Calculated properties

Q: What does r2SCAN+D3(BJ) give for ordered MgBr0.5I1.5 (space group Pm, #6) (+1.5% uniaxial strain along [010])?
A: The min. optical phonon freq. at Γ (imag. as negative) is 65.46 cm⁻¹.

Task: estimate the DFT-LDA result for Mg2NBr (space group R-3m, #166).
Answer: min. optical phonon freq. at Γ (imag. as negative) 81.55 cm⁻¹

Q: What does r2SCAN meta-GGA give for Na2BiInS4 (space group P2/m, #10) (on the lattice of Na2BiInSe4)?
A: The min. optical phonon freq. at Γ (imag. as negative) is 48.59 cm⁻¹.

Task: estimate the r2SCAN meta-GGA result for Ca2CuO3 (space group Immm, #71) (-3% uniaxial strain along [100]).
Answer: min. optical phonon freq. at Γ (imag. as negative) 163.2 cm⁻¹